## Mg$_{2}$AuGa in Fm$\bar{3}$m, #225
r²SCAN results
color coordinate L*: 96
a* coordinate in CIELAB color space: 0.00
CIE b*: 2
C* value in CIELAB color space: 2

## Ag₂SmGe₂ in I4/mmm
r²SCAN results
color coordinate L*: 74
a* coordinate in CIELAB color space: 1
CIE b*: 0.00
C* value in CIELAB color space: 1

## Sc$_{2}$VFe$_{3}$ in P6$_{3}$/mmc, #194
r²SCAN results
color coordinate L*: 78
a* coordinate in CIELAB color space: 1
CIE b*: 3
C* value in CIELAB color space: 3

## SrCa$_{2}$Mg$_{2}$Ga$_{2}$ in R$\bar{3}$m, #166
r²SCAN results
color coordinate L*: 79
a* coordinate in CIELAB color space: -1
CIE b*: 2
C* value in CIELAB color space: 2

## PdPt$_{7}$Si$_{2}$ in I4/mmm, #139
r²SCAN results
color coordinate L*: 80
a* coordinate in CIELAB color space: 3
CIE b*: 4
C* value in CIELAB color space: 5

## La$_{2}$IrZn$_{3}$Ga$_{4}$ in P$\bar{4}$m2, #115
r²SCAN results
color coordinate L*: 80
a* coordinate in CIELAB color space: 0.00
CIE b*: 4
C* value in CIELAB color space: 4

## Mg$_{4}$Au$_{3}$Zn in P4/mmm, #123
r²SCAN results
color coordinate L*: 95
a* coordinate in CIELAB color space: 0.00
CIE b*: 1
C* value in CIELAB color space: 1

## Pt$_{3}$AuB in C2/m, #12
r²SCAN results
color coordinate L*: 81
a* coordinate in CIELAB color space: 1
CIE b*: 11
C* value in CIELAB color space: 11

## ZrCuGaAl in Pmmm, #47
r²SCAN results
color coordinate L*: 73
a* coordinate in CIELAB color space: 1
CIE b*: -5
C* value in CIELAB color space: 5

## Ca$_{3}$AgAl$_{3}$Sn$_{2}$ in P$\bar{6}$2m, #189
r²SCAN results
color coordinate L*: 81
a* coordinate in CIELAB color space: 2
CIE b*: 3
C* value in CIELAB color space: 3

## SnGe3 in P-4m2
r²SCAN results
color coordinate L*: 71
a* coordinate in CIELAB color space: 2
CIE b*: -3
C* value in CIELAB color space: 3

## Y$_{3}$Cu$_{4}$Si$_{4}$ in Immm, #71
r²SCAN results
color coordinate L*: 74
a* coordinate in CIELAB color space: 2
CIE b*: -1
C* value in CIELAB color space: 2

## NiAs-type CrTe in P63/mmc
r²SCAN results
color coordinate L*: 52
a* coordinate in CIELAB color space: 5
CIE b*: -3
C* value in CIELAB color space: 6

## La$_{4}$AsTe$_{2}$S in P2/m, #10
r2SCAN+rVV10 results
color coordinate L*: 50
a* coordinate in CIELAB color space: -7
CIE b*: -10
C* value in CIELAB color space: 12

## Mn$_{4}$InGaC$_{2}$ in P$\bar{6}$m2, #187
r²SCAN results
color coordinate L*: 78
a* coordinate in CIELAB color space: -2
CIE b*: 6
C* value in CIELAB color space: 6

## ScZrPSe in R3m, #160
r²SCAN results
color coordinate L*: 65
a* coordinate in CIELAB color space: 7
CIE b*: 1
C* value in CIELAB color space: 7

## RhPdBi in P4/nmm, #129
r²SCAN results
color coordinate L*: 81
a* coordinate in CIELAB color space: 3
CIE b*: 4
C* value in CIELAB color space: 5

## Nb6RhSn in Pm-3
r²SCAN results
color coordinate L*: 85
a* coordinate in CIELAB color space: -1
CIE b*: 4
C* value in CIELAB color space: 4

## ErPt$_{2}$Si$_{2}$ in I4/mmm, #139
r²SCAN results
color coordinate L*: 76
a* coordinate in CIELAB color space: -1
CIE b*: 6
C* value in CIELAB color space: 6

## La$_{2}$MgFeC in P4/mmm, #123
r²SCAN results
color coordinate L*: 78
a* coordinate in CIELAB color space: 0.00
CIE b*: -1
C* value in CIELAB color space: 1

## Mg$_{2}$InSn in P4/mmm, #123
r²SCAN results
color coordinate L*: 91
a* coordinate in CIELAB color space: -4
CIE b*: 2
C* value in CIELAB color space: 4

## Hf$_{5}$TiN$_{5}$ in C2/m, #12
r²SCAN results
color coordinate L*: 77
a* coordinate in CIELAB color space: 4
CIE b*: -1
C* value in CIELAB color space: 4

## Ti3SbN in C2/m
r²SCAN results
color coordinate L*: 78
a* coordinate in CIELAB color space: 0.00
CIE b*: 3
C* value in CIELAB color space: 3

## La$_{8}$SnBi$_{3}$Te$_{4}$ in R$\bar{3}$m, #166
r2SCAN+rVV10 results
color coordinate L*: 65
a* coordinate in CIELAB color space: -1
CIE b*: 0.00
C* value in CIELAB color space: 2

## Ba$_{2}$Pd$_{2}$Ag in Immm, #71
r²SCAN results
color coordinate L*: 72
a* coordinate in CIELAB color space: 2
CIE b*: 1
C* value in CIELAB color space: 2

## MoNiSi in Pnma, #62
r²SCAN results
color coordinate L*: 78
a* coordinate in CIELAB color space: -1
CIE b*: 4
C* value in CIELAB color space: 4

## Ca$_{3}$MgCu in P2$_{1}$/m, #11
r²SCAN results
color coordinate L*: 90
a* coordinate in CIELAB color space: -1
CIE b*: 8
C* value in CIELAB color space: 8

## NbPd$_{9}$Bi$_{2}$ in P4/mmm, #123
r²SCAN results
color coordinate L*: 83
a* coordinate in CIELAB color space: 0.00
CIE b*: 5
C* value in CIELAB color space: 5

## Mg$_{2}$InSn$_{2}$ in P4/mbm, #127
r²SCAN results
color coordinate L*: 92
a* coordinate in CIELAB color space: 0.00
CIE b*: 1
C* value in CIELAB color space: 1

## rock salt LaP
r2SCAN+rVV10 results
color coordinate L*: 63
a* coordinate in CIELAB color space: 3
CIE b*: 2
C* value in CIELAB color space: 3

## Fe2Pt in Fd-3m
r²SCAN results
color coordinate L*: 78
a* coordinate in CIELAB color space: 1
CIE b*: -3
C* value in CIELAB color space: 3

## Li$_{4}$CuZnGa$_{2}$ in P$\bar{4}$m2, #115
r²SCAN results
color coordinate L*: 94
a* coordinate in CIELAB color space: -15
CIE b*: 55
C* value in CIELAB color space: 57